DFT results

## Bi$_{2}$NbTa (Pc, #7)
PBEsol results
mixing enthalpy with respect to I41md NbBi and I41md TaBi: -2.257 meV atom⁻¹